First-principles data

Zr₅AlSb₃ in P6₃/mcm, neutral zirconium on the aluminum site (Zr_{Al}), 36 atoms/cell; r2SCAN+SOC; DOS near EF (about ±0.4 eV): 0.519 states/eV per atom
TiRu₂Ni₂Al₃ in Amm2, cobalt-on-ruthenium substitution (Co_{Ru}), x_Co = 12.5%; optB86b-vdW; DOS near EF (about ±0.4 eV): 0.485 states/eV per atom